First-principles data

We ran WC on orthorhombic TaMoCoPt (Pmmm) and found that its D(E) averaged from about 0.2 eV below to about 0.2 eV above EF is 0.630 states/eV per atom and its average band velocity magnitude at EF is 4.806 10⁵ m/s. When hexagonal V3Ag4 (P6/mmm) (cell parameters taken from V3Pd4) is calculated with vdW-DF-cx, the D(E) averaged from about 0.2 eV below to about 0.2 eV above EF is 0.824 states/eV per atom. When cubic Pd3In (Pm-3m) is calculated with HSE06, the D(E) averaged from about 0.2 eV below to about 0.2 eV above EF is 0.449 states/eV per atom. We ran HSE06 on tetragonal Au4GaAl3 (P4/mmm) and found that its D(E) averaged from about 0.2 eV below to about 0.2 eV above EF is 0.267 states/eV per atom. We ran HSE06 on tetragonal FePt2In (P4/mmm) (remark: not the ground state) and found that its D(E) averaged from about 0.2 eV below to about 0.2 eV above EF is 0.240 states/eV per atom, its spin polarization around the Fermi energy is -9.64 % and its maximum local spin moment is 3.507 μ_B. When tetragonal Sr2Fe2OS2Cl2 (I4/mmm) (+2% uniaxial strain parallel to [001]) is calculated with r2SCAN+rVV10, the D(E) averaged from about 0.2 eV below to about 0.2 eV above EF is 0.311 states/eV per atom, the spin polarization around the Fermi energy is -99.95 % and the maximum local spin moment is 3.576 μ_B. We ran LDA on monoclinic Cu5In (C2/m) (-1.5% (001) biaxial strain) and found that its D(E) averaged from about 0.2 eV below to about 0.2 eV above EF is 0.279 states/eV per atom, its E_strained − E_unstrained is 5.480 meV per atom and its direction-averaged in-plane stress σip (positive for tension) is -4.848 GPa. When MoSi2-type Ti2Pd (I4/mmm) (-0.75% biaxial strain in the (110) plane) is calculated with r²SCAN, the D(E) averaged from about 0.2 eV below to about 0.2 eV above EF is 0.569 states/eV per atom, the average band velocity magnitude at EF is 4.524 10⁵ m/s, the E_strained − E_unstrained is 1.235 meV per atom and the direction-averaged in-plane stress σip (positive for tension) is -1.787 GPa. We ran HSE06 on ScCd2 (P6/mmm) (on the lattice of YCd2) and found that its D(E) averaged from about 0.2 eV below to about 0.2 eV above EF is 0.665 states/eV per atom and its average band velocity magnitude at EF is 5.580 10⁵ m/s. We ran LDA on orthorhombic VSiC2 (Pmn21) and found that its D(E) averaged from about 0.2 eV below to about 0.2 eV above EF is 0.696 states/eV per atom. We ran r²SCAN on rhombohedral Sn2Cd3Se2Te3 (R3m) and found that its D(E) averaged from about 0.2 eV below to about 0.2 eV above EF is 0.136 states/eV per atom. When TaZnGaSi (I-4m2) is calculated with rMS-RPBEl, the D(E) averaged from about 0.2 eV below to about 0.2 eV above EF is 0.380 states/eV per atom and the average band velocity magnitude at EF is 4.675 10⁵ m/s. When orthorhombic MgCuZn2 (Cmmm) (cell parameters taken from MgAgZn2) is calculated with GGA-PBEsol, the D(E) averaged from about 0.2 eV below to about 0.2 eV above EF is 0.305 states/eV per atom, the average band velocity magnitude at EF is 10.24 10⁵ m/s, the free-carrier plasma energy averaged over all directions is 8.405 eV and the orientationally averaged ρλ figure of merit is 8.428 10⁻¹⁶ Ω m². When orthorhombic TaTiN2 (Pmc21) is calculated with r²SCAN, the D(E) averaged from about 0.2 eV below to about 0.2 eV above EF is 0.387 states/eV per atom. We ran HISS+SOC on tetragonal CaLa2SbN (P4/mmm) and found that its D(E) averaged from about 0.2 eV below to about 0.2 eV above EF is 0.510 states/eV per atom. We ran GGA-PBEsol on cubic ZnIr2Ga (Fm-3m) and found that its D(E) averaged from about 0.2 eV below to about 0.2 eV above EF is 0.233 states/eV per atom and its average band velocity magnitude at EF is 10.03 10⁵ m/s.